First-principles data

formula	space group	system	functional	remark	elastic tensor component C44 [GPa]	Poisson's ratio from the Hill-averaged bulk and shear moduli	polycrystalline longitudinal sound velocity [km/s]	transverse acoustic velocity vT in polycrystalline form [km/s]	θD^el [K]
PbSiGe₂	#115	using the SnSiGe₂ cell parameters	DFT-PBEsol	doubtful: differences from other cells or methods may come from unequal k-meshes, smearings or other settings	32.44	0.322	4.081	2.092	239.8